Compound & Symmetry & System & Method & Result \\
\hline
Y3Au4Zn2 & Amm2 & (111) surface & r2SCAN & surface formation energy 1.21 J/m² \\
F$_{6}$IrZn & R$\bar{3}$ & - & derived from the RPA on formation and cohesion (on r²SCAN's orbitals) & random-phase approximation (RPA) formation energy E$_{f}$ normalized per F atom -2.44 eV \\
LuNiO3 & P21/c & - & HSE06 & magnetization M 0.20 μB/atom \\
skutterudite-type NiP$_{3}$ & - & (301) surface, without spin polarization & r2SCAN & surface formation energy 0.98 J/m² \\
CsS$_{4}$Te$_{2}$ & P2$_{1}$/c & - & r2SCAN & calculated bandgap 0.99 eV \\
CaF$_{6}$Sr$_{2}$ & I4/mmm & - & r2SCAN & cell volume per atom 15.2 A^3/atom \\
dehydroxylated pyrophyllite (Al2Si4O11) & P-1 & - & diffusion Monte Carlo on cohesion (with LDA's fixed nodes) & DMC cohesive energy 6.498 eV per atom \\
Ga$_{2}$In$_{6}$O$_{8}$Pt & Fm$\bar{3}$m & - & r2SCAN & K$_{0}$ 144 GPa \\